{"formula": "TiTaSi₄", "sg": "#22", "xc": "PBEsol", "density of states N(E) averaged over approximately E_F ± 0.2 eV [states/eV per atom]": 0.256}
{"formula": "φ-In₂Ag(101) surface", "case": "film thickness 4.4 Å", "xc": "PW91", "remark": "doubtful", "density of states N(E) averaged over approximately E_F ± 0.2 eV [states/eV per atom]": 0.563}
{"formula": "CaZn2Ge2", "sg": "P4/nmm", "xc": "PBE+D3(BJ)", "density of states N(E) averaged over approximately E_F ± 0.2 eV [states/eV per atom]": 0.191}
{"formula": "CrS2", "sg": "I-42d", "case": "(110) surface, 7.2 Å film", "xc": "LDA", "density of states N(E) averaged over approximately E_F ± 0.2 eV [states/eV per atom]": 0.354, "spin polarisation of the electronic states near the Fermi level [%]": 99.96, "maximum spin magnetic moment on a single atom [μB]": 2.626}